First-principles data

Q: What does PET-OMat-S (machine-learned potential) give for GdMnRuGe2 [I-4m2] (+3% biaxial strain in the (001) plane)?
A: The E_strained − E_unstrained is 13.94 meV atom⁻¹ and the ⟨σ_∥⟩ (tension positive) is 4.046 GPa.

Task: estimate the PET-OMAD-S+D3(BJ) (machine-learned potential) result for Mg4 O16 Te3 W1 [C2] (-3% biaxial strain in the (001) plane).
Answer: E_strained − E_unstrained 17.46 meV atom⁻¹ and ⟨σ_∥⟩ (tension positive) -8.890 GPa

Q: What does r²SCAN give for Cd1 Hg3 S1 Te3 [Amm2] (+1% biaxial strain in the (001) plane)?
A: The E_strained − E_unstrained is 0.707 meV atom⁻¹ and the ⟨σ_∥⟩ (tension positive) is 0.342 GPa.

Q: What does r2SCAN+rVV10 give for Ge2 I6 Sr1 [C2/m] (-1% biaxial strain in the (001) plane)?
A: The E_strained − E_unstrained is 0.689 meV atom⁻¹ and the ⟨σ_∥⟩ (tension positive) is -0.257 GPa.

Task: estimate the SevenNet-0 (machine-learned potential) result for Co7 Mo6 [R-3m] (+2.4% uniaxial strain along [0001]).
Answer: E_strained − E_unstrained 4.253 meV atom⁻¹ and uniaxial stress (+ tensile, − compressive) 4.319 GPa

Q: What does PET-MAD-S 1.6 (machine-learned potential) give for In1 Ir2 Y1 [P63/mmc] (+3% uniaxial strain along [1-100])?
A: The E_strained − E_unstrained is 5.961 meV atom⁻¹ and the uniaxial stress (+ tensile, − compressive) is 3.217 GPa.

Task: estimate the SevenNet-0 (machine-learned potential) result for Pd2 Pt1 Yb1 [P4/mmm] (-0.8% biaxial strain in the (001) plane).
Answer: E_strained − E_unstrained 0.823 meV atom⁻¹ and ⟨σ_∥⟩ (tension positive) -0.980 GPa

Task: estimate the PBEsol result for manganese(II) nitride [I4/mmm] (-1% biaxial strain in the (001) plane) (remark: not the ground state).
Answer: E_strained − E_unstrained 2.761 meV atom⁻¹ and ⟨σ_∥⟩ (tension positive) -4.636 GPa